DFT results

Compound, Case, Functional, Remark, C_Q (e²qQ/h) of ¹⁷O [MHz]
amorphous InGaZnO4, "O atom (bonded to 1 In and 2 Ga; 2.91 Å from the defect) at interstitial H (charge -1; as H on metal; nearest metals Ga at 1.7 Å, Zn at 1.7 Å, Ga at 3.0 Å, In at 3.3 Å and Ga at 3.4 Å)", HSE06 on r²SCAN geometries, such values missed their lab check; a learned potential made the glass; the structure isn't a minimum in HSE06; usually not the lowest form at this charge, 5.81